Compound  Space group  System  Method  Remark  Result
Hf2Se10V2Zr  C2/m  freestanding sheet, 2L  LDA  doubtful  spin polarisation near the Fermi level 84.05 %
VW3Rh8  C2/m  -  SOGGA11  -  density of states within about 0.4 eV of the Fermi level 0.852 states/eV per atom
B5P3AsSb  R3m  Ge substituting for P (site 3 of 3), 1 in 12  WC  doubtful: it includes the strain energy of another functional's geometry  substitution energy 1.47 eV
HfPd9Zn2  P4/mmm  Ga at the Zn position (Ga(Zn)), 1 out of 4  HSE06  -  density of states within about 0.4 eV of the Fermi level 0.540 states/eV per atom
Ni3RuTi4  P4/mmm  Co at the Ru position (Co(Ru)), 1 out of 4  r2SCAN  -  density of states within about 0.4 eV of the Fermi level 1.160 states/eV per atom
GdIr2Si2  I4/mmm  -  HSE06  not the ground state  density of states within about 0.4 eV of the Fermi level 0.240 states/eV per atom; spin polarisation near the Fermi level 6.22 %; largest spin moment on one atom 7.107 μB
AgBaCu2In  I4mm  -  PBEsol  -  energy of formation -0.08 eV/atom
RuSn2  I4/mcm  W at the Sn position (W(Sn)), 1 out of 16  BEEF-vdW  doubtful: it includes the strain energy of another functional's geometry  substitution energy 1.81 eV
FePt4Zn  P4/mmm  -  SevenNet-l3i5 (machine-learned potential)  -  volume 14.4 Å³/atom
Mg2In9Ga  P4/mmm  neutral Mg interstitial, 24-atom cell  PBEsol  -  density of states within about 0.4 eV of the Fermi level 0.386 states/eV per atom
C4SiTa2Ti  P3m1  (11-20)-oriented surface, 8.2 Å thick layer  PBEsol  -  work function 3.94 eV
Al3B5N5P3  Cm  freestanding sheet, 1 ML  r2SCAN+D3(BJ)-ATM  -  theoretical band gap 1.05 eV